Computed values

Compound & Space group & Case & Theory & Result \\
\hline
Gd2Mo2C3 & C2/m & (001) surface, ending in Mo over C & DFT (r2SCAN) & outward relaxation of surface Mo atoms relative to the slab center -0.13 angstrom \\
CaCr(PO₄)₂ (1 0 0) & #12 & top layer O, then O & DFT (r2SCAN) & outward relaxation of surface O atoms relative to the slab center 0.33 angstrom \\
gamma-tantalum oxynitride (1 1 0) & - & top layer O, then N & DFT (r2SCAN) & outward relaxation of surface O atoms relative to the slab center -0.05 angstrom \\
KGdS2 & R-3m & (10-14) surface, ending in S over KGd & r2SCAN+rVV10 & outward relaxation of surface S atoms relative to the slab center -0.01 angstrom \\
Ga2SiSe & I-42d & (110) surface, ending in Ga over SiSe & DFT (r2SCAN) & outward relaxation of surface Ga atoms relative to the slab center -0.53 angstrom \\
ZnS (zinc sulfide) & #156 & (112̄0)-oriented surface, top layer ZnS, then ZnS & DFT (r2SCAN) & outward relaxation of surface Zn atoms relative to the slab center -0.43 angstrom; outward relaxation of surface S atoms relative to the slab center 0.12 angstrom \\
BiOS (1 0 1) & #139 & top layer Bi, then O & r2SCAN+rVV10 & outward relaxation of surface Bi atoms relative to the slab center -0.21 angstrom \\
La₃Si₂ (1 1 0) & #127 & top layer a half layer of La, then La & DFT (r2SCAN) & outward relaxation of surface La atoms relative to the slab center -0.12 angstrom \\